DFT results

GGA-PBE gives a sheet of Ga2SeS (remark: doubtful) an IP of 5.6 eV.

TPSS gives an isolated sheet of Bi₃Sb₃Se₂STe₆ (uniaxial strain of +4.5% in the sheet plane, transverse to the shortest primitive vector) (remark: doubtful) an IP of 5.9 eV.

GGA-PBE gives an isolated sheet of niobium tungsten rhenium sulfide (NbWReS₆) an IP of 5.7 eV.

revTPSS gives an isolated sheet of W₃MoS₇Te (biaxial in-plane strain ε = +1.2%) (remark: doubtful) an IP of 5.2 eV.

HSE06@PBE gives a sheet of ZnCl2 (+2% biaxial strain in its plane) an IP of 9.0 eV.

HSE03 gives a sheet of Mo2S3Se (remark: doubtful) an IP of 6.3 eV.

GGA-PBE predicts that an isolated sheet of hafnium zirconium sulfide (Hf₂Zr₃S₁₀) (biaxial in-plane strain ε = -1.2%) has an IP of 6.4 eV.

r²SCAN gives an isolated sheet of WSSe (biaxial in-plane strain ε = -2.4%) (remark: doubtful) an IP of 5.9 eV.

GGA-PBEsol predicts that a sheet of BiOCl has an IP of 7.3 eV.

LAK predicts that an isolated sheet of Sn₂SSe (uniaxial strain of +0.8% in the sheet plane, transverse to the shortest primitive vector) has an IP of 4.5 eV.

optB88-vdW gives an isolated sheet of bismuth telluride (Bi₂Te₃) an IP of 5.7 eV.

RPBE predicts that an isolated sheet of Cd₃ICl₅ (remark: doubtful) has an IP of 7.1 eV.

r²SCAN gives a sheet of HfSSe (+0.5% biaxial strain in its plane) (remark: doubtful) an IP of 6.2 eV.

GGA-PBE predicts that an isolated sheet of chromium iron bromide (CrFeBr₆) (biaxial in-plane strain ε = -1.6%) (remark: not the ground state) has an IP of 6.5 eV.

GGA-PBEsol predicts that a sheet of SnSb2Te4 (+1.5% uniaxial strain in its plane, at right angles to a shortest lattice vector) has an IP of 4.9 eV.

GGA-PBEsol gives an isolated sheet of calcium cadmium chloride (CaCdCl₄) (with the lattice vectors of CaZnCl₄) an IP of 7.9 eV.

GGA-PBE predicts that an isolated sheet of GeSe has an IP of 4.5 eV.

revTPSS gives an isolated sheet of tungsten molybdenum selenide (WMoSe₄) (biaxial in-plane strain ε = +4.5%) an IP of 5.4 eV.

GGA-PBEsol predicts that an isolated sheet of GeBi₂Te₄ (uniaxial strain of -1% in the sheet plane, transverse to the shortest primitive vector) (remark: doubtful) has an IP of 4.7 eV.

HSE06@PBE gives an isolated sheet of indium sulfide (InS) an IP of 6.9 eV.

DFT-LDA predicts that a sheet of Ti2S3Se (+1% uniaxial strain along a shortest lattice vector) has an IP of 6.4 eV.

GGA-PBE gives an isolated sheet of hafnium zirconium titanium selenide (HfZrTiSe₆) (biaxial in-plane strain ε = +2.4%) an IP of 5.6 eV.

PBE0@PBE gives an isolated sheet of lead zinc selenide (PbZnSe₂) (biaxial in-plane strain ε = +4.5%) (remark: doubtful) an IP of 6.9 eV.

HSE06@PBE gives an isolated sheet of Sb₈Se₆Te₅S (biaxial in-plane strain ε = +3%) (remark: doubtful) an IP of 4.9 eV.